DFT results

Crystal & Space group & System & Functional & Remark & γ$_{surf}$ [J m-2] & observed \\
\hline
HfNi$_2$Te$_3$(001) surface & C2/m, No. 12 & 14.2 Å thick film & HSE06 & doubtful: it includes the strain energy of another functional's geometry & 0.33 & - \\
Cu2SiTe3 & Imm2 & (100) surface, 4.2 Å film & HSE06 & doubtful: it includes the strain energy of another functional's geometry & 0.24 & - \\
CsTlF$_2$(010) surface & C2/m, No. 12 & 8.3 Å thick film & r2SCAN & - & 0.16 & - \\
Nb$_2$Co$_3$Al(10$\bar{1}$0) surface & P6$_3$/mmc, No. 194 & 12.6 Å thick film & MACE-MPA-0 (machine-learned potential) & - & 2.49 & - \\
Fr$_3$OI(10$\bar{1}$0) surface & P6$_3$/mmc, No. 194 & 14.1 Å thick film & PBEsol & - & 0.08 & - \\
TaW$_2$Mo$_4$(010) surface & Cm, No. 8 & 7.9 Å thick film & r2SCAN & - & 3.77 & - \\
body-centered cubic V(111) surface & - & 16.2 Å thick film & HSE06 & doubtful: it includes the strain energy of another functional's geometry & 2.83 & V (bcc, Im-3m): mean surface energy = 2.5 J/m² \\
BaPt$_2$AsSb(100) surface & P2$_1$/m, No. 11 & 9.4 Å thick film & PBEsol & - & 0.75 & - \\